Sn2MgO5(001) slab (Cmcm), thickness t = 5.1 Å by PBEsol -> surface energy σ 1.93 J m⁻²
fcc Ni(311) slab, thickness t = 9.4 Å by r2SCAN (remark: doubtful: it includes the strain energy of another functional's geometry) -> surface energy σ 2.58 J m⁻²; vs experiment: Ni (Fm-3m): mean surface energy = 1.94 J/m² (at melting point, in vacuum, zero creep)
CoSc3C4(010) slab (Immm), thickness t = 8.6 Å by PBE (remark: doubtful: it includes the strain energy of another functional's geometry) -> surface energy σ 2.29 J m⁻²
ferroelectric NbLiO3(11-20) slab, thickness t = 10.4 Å by LDA (remark: doubtful: it includes the strain energy of another functional's geometry) -> surface energy σ 1.48 J m⁻²
CeAsS(100) slab (P4/nmm), thickness t = 3.9 Å by PBE -> surface energy σ 0.66 J m⁻²
CaMgH4 (P21/m), (100) surface, 11.5 Å film by MACE-MPA-0 (machine-learned potential) -> surface energy σ 0.85 J m⁻²
AlGaIn2P4(010) slab (Cm), thickness t = 10.0 Å by MACE-MPA-0 (machine-learned potential) -> surface energy σ 0.56 J m⁻²
orthorhombic Ni2Si(100) slab, thickness t = 9.8 Å by PW91 (remark: doubtful: it includes the strain energy of another functional's geometry) -> surface energy σ 1.68 J m⁻²
C40 TaSi2(0001) slab, thickness t = 4.4 Å by PBE -> surface energy σ 2.15 J m⁻²
NbRuSr2O6(100) slab (I4/m), thickness t = 8.4 Å by PBEsol -> surface energy σ 1.41 J m⁻²
CdInAlO4 (R3m), (11-20) surface, 5.0 Å film by PBE (remark: doubtful: it includes the strain energy of another functional's geometry) -> surface energy σ 1.01 J m⁻²
MnCsP(100) slab (P4/nmm), thickness t = 7.6 Å by MACE-MPA-0 (machine-learned potential) -> surface energy σ 0.37 J m⁻²